Simulation summary

We ran PBEsol on the Ti-Ta-Re-Mo compound TiTaRe₂Mo₄ (R3̄m, no. 166) and found that its volume is 15.3 Å^3/atom.
We ran r2SCAN+SOC on Li2HfZnIn2 (I4mm) and found that its volume is 18.0 Å^3/atom.
When Pd5Li (Cmmm) is calculated with r2SCAN+rVV10, the ΔE_f is -0.15 eV atom⁻¹.
When the La-Y-Al compound LaY₂Al₉ (R3̄m, no. 166) is calculated with LDA, the average DOS within approximately ±0.4 eV of the Fermi level is 0.497 states/eV per atom.
We ran LDA on ordered Ge₀.₅Si₀.₅C (R3m, no. 160) (5 GPa) and found that its computed minimum direct band gap is 1.943 eV.
When GaCuSeTe (I2₁2₁2₁, no. 24) is calculated with HSE06, the ΔE_f is -0.51 eV atom⁻¹.
We ran r2SCAN+D3(BJ) on VMoSSe3 (P3m1) (on the lattice of TaMoSSe3) and found that its net magnetic moment μ is 0.17 Bohr magnetons per atom.
When LiIn3Sb2Te2 (P-4m2) is calculated with r2SCAN, the ΔE_f is -0.51 eV atom⁻¹.
We ran r2SCAN on the Pt-Cu compound PtCu₃ (Pm3̄m, no. 221) (3 GPa) and found that its volume is 12.3 Å^3/atom.
When ScHf2Zr2 (C2/m) is calculated with r2SCAN, the Zr–neighbour distance averaged over the 12 closest atoms is 3.198 Å and the Hf–neighbour distance averaged over the 12 closest atoms is 3.188 Å.
When ordered Cd₀.₅Zn₀.₅Te (R3m, no. 160) is calculated with GW (G0W0@HSE06), the computed minimum direct band gap is 2.031 eV.
Measurements on unstrained Ga2O3 (β, monoclinic, C2/m) find a smallest direct gap of 4.76 eV. When Rh2O3(II)-type Ga₂O₃ (+1% (010) biaxial strain) is calculated with AM05, the computed minimum direct band gap is 2.708 eV.